Simulation summary

When Al on Si's site next to interstitial H in Si2N2O [Cmc21] (charge -1, spin 1/2, about C1 symmetry, nucleus: N with 2 Si at 1.68 Å and 1 Al at 1.84 Å, 2.46 Å from the atom with the most spin) is calculated with r²SCAN on HSE06 geometries (remark: this charge is never the stable one; in a test radical the isotropic part was over 25% off the all-electron value), the isotropic ¹⁴N hyperfine coupling a is 10.9 MHz and the axial ¹⁴N hyperfine coupling b (A∥ = a + 2b) is 3.22 MHz. We ran DD-PBE0 on HSE06 geometries on an yttrium atom occupying a silicon lattice site (Y_Si) in β-trisilicon tetranitride [P63/m] (charge 0, spin 1/2, about Cs symmetry, nucleus: N with 3 Si at 1.71 to 1.74 Å, 2.71 Å from the atom with the most spin, mean of 2 alike) and found that its isotropic ¹⁴N hyperfine coupling a is 0.88 MHz, its axial ¹⁴N hyperfine coupling b (A∥ = a + 2b) is 1.77 MHz, its quadrupole coupling eQVzz/h of ¹⁴N is -2.24 MHz and its net spin on the atom (in its Voronoi cell) is 0.026 electrons. We ran PBEsol on HSE06 geometries on a boron atom occupying a gallium lattice site neighboring a vacancy on the gallium sublattice (B_Ga–V_Ga) in GaN (gallium mononitride) (charge -2, spin 1/2, about C1 symmetry, nucleus: N with 1 B at 1.66 Å and 3 Ga at 1.99 to 2.00 Å, 2.5 Å from the atom with the most spin) and found that its isotropic ¹⁴N hyperfine coupling a is 13.1 MHz, its axial ¹⁴N hyperfine coupling b (A∥ = a + 2b) is 3.38 MHz, its quadrupole coupling eQVzz/h of ¹⁴N is 0.67 MHz and its net spin on the atom (in its Voronoi cell) is 0.066 electrons. When an arsenic atom occupying a nitrogen lattice site (As_N) in AlN (aluminium nitride) (charge +2, spin 1, about Cs symmetry, nucleus: N with 4 Al at 1.85 to 1.91 Å, 3.13 Å from the atom with the most spin, mean of 2 alike) is calculated with DD-PBE0 on HSE06 geometries, the isotropic ¹⁴N hyperfine coupling a is 4.10 MHz, the axial ¹⁴N hyperfine coupling b (A∥ = a + 2b) is 2.74 MHz, the quadrupole coupling eQVzz/h of ¹⁴N is -0.47 MHz and the net spin on the atom (in its Voronoi cell) is 0.099 electrons. When a vacancy of B in h-BN [P63/mmc] (at the measured lattice, charge -1, spin 1, about D3h symmetry, nucleus: N with 3 B at 1.44 to 1.47 Å, 2.45 Å from the atom with the most spin, mean of 6 alike) is calculated with r²SCAN on HSE06 geometries (remark: in a test radical the isotropic part was over 25% off the all-electron value), the isotropic ¹⁴N hyperfine coupling a is 5.63 MHz and the axial ¹⁴N hyperfine coupling b (A∥ = a + 2b) is 0.96 MHz.